{"formula": "hafnium zirconium titanium silicide (HfZr4Ti3Si8)", "sg": "Pm", "xc": "MACE-MPA-0 (machine-learned potential)", "formation energy [eV per atom]": -0.85}
{"formula": "InSbSeTe2", "sg": "R3m", "case": "-0.75% uniaxial strain along [1-100]", "xc": "PBE+D3(BJ)", "energy relative to the unstrained cell [meV/atom]": 0.277, "uniaxial stress, positive in tension [GPa]": -0.409}
{"formula": "magnesium lead cadmium oxide (MgPb3Cd2O6)", "sg": "P4mm", "case": "pressure: 3 GPa", "xc": "rev-vdW-DF2", "volume [Å³ per atom]": 15.8}
{"formula": "Mg3PCl3", "sg": "Pm-3m", "xc": "PET-OMat-S (machine-learned potential)", "volume [Å³ per atom]": 20.6}
{"formula": "K2HF", "sg": "P4/mmm", "case": "+1% biaxial strain parallel to (110)", "xc": "r²SCAN", "lowest optical phonon at the zone centre (negative if imaginary) [cm⁻¹]": 90.51, "mean electronic relative permittivity": 2.233, "long-wavelength refractive index (mean over directions)": 1.494}
{"formula": "gallium aluminum antimonide (GaAlSb2)", "sg": "Cm", "xc": "GGA-PBE", "hole mass (harmonic mean over directions) [m_e]": 0.113}
{"formula": "tungsten molybdenum sulfide (WMoS4)", "case": "atomically thin sheet, uniaxial strain of +3.2% parallel to the shortest primitive vector", "xc": "GGA-PBEsol", "lattice constant a [Å]": 3.245, "lattice constant b [Å]": 5.406, "mean distance to the nearest neighbour [Å]": 2.385, "height between the outermost atoms [Å]": 3.097, "shortest distance from Mo to its first shell of neighbours [Å]": 2.389, "longest distance from Mo to its first shell of neighbours [Å]": 2.411}
{"formula": "indium gallium aluminum arsenide (InGa2Al3As6)", "sg": "Pm", "xc": "HSE06@PBE", "calculated smallest direct gap [eV]": 1.632}